First-principles data

Compound; Symmetry; System; measured; Method; Remark; Result
orthorhombic MnCoBi3; Cmmm, No. 65; +3.6% shear strain between [001] and [010]; -; PBEsol; -; "density of states within about 0.2 eV of the Fermi energy 0.598 states/eV per atom; degree of spin polarisation around EF -6.70 %; largest on-site spin moment 3.658 Bohr magnetons; strain energy per atom 0.548 meV per atom; stress in shear 0.195 GPa"
tetragonal LaGaOSe2; P4/nmm, No. 129; -; -; MACE-MPA-0 (machine-learned potential); -; lowest optical phonon frequency at Γ (imaginary shown as negative) -133.8 cm-1
cubic MnCu2Ga; Fm-3m, No. 225; started as I4/mmm; -; PBEsol; -; calculated band gap 0.00 eV
Sc2GaAlN4; I-4; +3% uniaxial strain along [110], other dimensions held; -; r2SCAN; -; "strain energy per atom 8.817 meV per atom; σ_uniaxial (tensile > 0) 7.367 GPa"
orthorhombic Sc2Fe2Zn; Immm, No. 71; -; -; LDA; -; calculated band gap 0.00 eV
tetragonal CrPt4; I4/m, No. 87; -; -; r2SCAN; not the ground state; "calculated density 18.35 g/cm3; mean NN distance 2.760 Å; length of lattice vector a 6.187 Å; c 3.935 Å; average nearest-neighbor distance at the 12-coordinate Pt site 2.773 Å"
zircon-type LuVO4; -; -0.5% uniaxial strain along [110]; -; PBEsol; -; "strain energy per atom 0.098 meV per atom; σ_uniaxial (tensile > 0) -0.375 GPa"
tetragonal CrN; I4/mmm, No. 139; -; -; PBEsol; -; magnetization M 0.00 μB/atom
tetragonal Ba2TaTiO6; P4/mmm, No. 123; -; -; HSE06; -; "density of states within about 0.2 eV of the Fermi energy 0.194 states/eV per atom; Hill-averaged shear modulus GH 111.6 GPa; isotropic Young's modulus in the Voigt–Reuss–Hill (VRH) scheme 278.5 GPa; single-crystal elastic constant C11 355.3 GPa; single-crystal elastic constant C12 109.6 GPa; single-crystal elastic constant C13 103.9 GPa"
Ag2CdSiSe3Te; Cm; -; -; HSE06; -; calculated band gap 1.21 eV
hexagonal CrMo3C2N2; P-6m2, No. 187; -; -; revTPSS; -; "reflectivity R(λ = 589 nm) 59.95 %; n at 589 nm 3.699; extinction coefficient κ (λ = 589 nm) 3.855; n at 193 nm 2.316; extinction coefficient κ (λ = 193 nm) 2.437"
rock-salt SnTe; Fm-3m; -1.6% uniaxial strain along [001]; unstrained SnTe (Fm-3m): band gap 0.18 eV; TASK; -; calculated band gap 0.36 eV
tetragonal Ca7Sb3O2; I4/mmm, No. 139; -; -; HSE06; -; density of states within about 0.4 eV of the Fermi energy 0.310 states/eV per atom
Li4In2Al2Se3S5; P1; +1% biaxial strain in the (100) plane, other dimensions held; -; HSE06; -; calculated band gap 3.57 eV
ZrTaCr2C4; R-3m; -; -; AM05; -; "density of states within about 0.2 eV of the Fermi energy 0.732 states/eV per atom; degree of spin polarisation around EF 43.32 %; largest on-site spin moment 1.371 Bohr magnetons"
tetragonal Co2Pt2Cu3; I4mm, No. 107; -; -; PET-OMat-S (machine-learned potential); -; volume per atom 12.8 Å3/atom